Calculations on Tl₂Se in P3̄m1, No. 164 with DFT (PBEsol) yield an average DOS within approximately ±0.2 eV of the Fermi level of 0.077 states/eV per atom, a G_Hill of 10.32 GPa, an isotropic Young's modulus in the Voigt–Reuss–Hill (VRH) scheme of 26.78 GPa, an elastic stiffness coefficient c11 of 43.01 GPa, an elastic stiffness coefficient c12 of 12.20 GPa and an elastic stiffness coefficient c13 of 19.09 GPa.